cubic cadmium fluoride, +2.4% biaxial strain in the (001) plane by MS2 (remark: doubtful) -> harmonic average of the effective mass of holes over crystal directions 2.682 mₑ
ScInAlN3 in P3m1 by r2SCAN -> harmonic average of the effective mass of holes over crystal directions 0.709 mₑ